Calculated properties

Pb3 S1 Se3 Sn1 (Pmm2), P atom occupying a Se lattice site (P$_{\mathrm{Se}}$) (site 2 of 3), sublattice concentration 1/12 by DFT (LDA) (remark: doubtful: it includes the strain energy of another functional's geometry) => substitutional energy 1.14 eV
In2CuAu3Sn3 (P3m1) by PET-MAD-S 1.6 (machine-learned potential) (remark: without LO-TO splitting) => highest-frequency Γ mode without LO–TO splitting 170 cm-1
V-Mo-Ir compound VMoIr$_6$ (P$\bar{6}$m2), neutral Mo-on-Ir antisite defect (Mo$_{\mathrm{Ir}}$) (site 2 of 2), periodic cell with 24 atoms by v2-sregTM => DOS within ~0.4 eV of E$_F$ 0.583 states/eV per atom
La-In-Sn compound La$_{14}$InSn (P4/mmm), neutral La vacancy (V$_{\mathrm{La}}$) (site 4 of 5), 32 atoms per supercell, pure elements as reference by DFT-r2SCAN => E$_{form}$ 1.50 eV
α-GeSe (Pnma), Nb atom occupying a Ge lattice site (Nb$_{\mathrm{Ge}}$), 12.5% Nb-doped by DFT (LDA) => theoretical energy gap between occupied and unoccupied states 0.000 eV
Mg-Ir-Zn compound MgIrZn (Imma) by r2SCAN+D3(BJ) (remark: doubtful: it includes the strain energy of another functional's geometry) => formation enthalpy -0.38 eV/atom
Pd7Au (Fm-3m) by r2SCAN+rVV10 => DOS within ~0.4 eV of E$_F$ 1.465 states/eV per atom
MgSc$_2$Se (magnesium scandium selenide) (R$\bar{3}$m) by PET-OMat-S (machine-learned potential) => average volume per atom 23.2 Å³ per atom